{"formula": "rhombohedral NiPdTe2", "sg": "R3m", "xc": "r2SCAN", "formation energy per atom [eV per atom]": -0.21}
{"formula": "monoclinic strontium tetrasulfide", "sg": "C2", "xc": "r2SCAN", "formation energy per atom [eV per atom]": -0.86}
{"formula": "triclinic Hf3Cl10", "sg": "P-1", "xc": "PBEsol", "formation energy per atom [eV per atom]": -1.82}
{"formula": "orthorhombic lithium metatitanate", "sg": "Pmmn", "xc": "r2SCAN", "formation energy per atom [eV per atom]": -2.85, "experimental value": "Li2TiO3 (C2/c): formation enthalpy -1670.7 kJ/mol, or -2.8859 eV/atom (298.15 K)"}